r2SCAN predicts that AgPt (space group P4/mmm) (remark: doubtful: it includes the strain energy of another functional's geometry) has an energy of mixing from Ag and Pt in the Fm-3m structure of 12.80 meV/atom.